Calculated properties

An Al monovacancy (VAl) in ordered Sc0.25Al0.75N in Cm (2a site at (0.24, 0, 0.9)) was studied in r²SCAN with HSE06 band edges, where its unpaired electrons (charge +3) equals 0.00, its unpaired electrons (charge +2) equals 1, its unpaired electrons (charge +1) equals 0.00, its unpaired electrons (charge 0) equals 3, its unpaired electrons (charge -1) equals 2 and its unpaired electrons (charge -2) equals 1.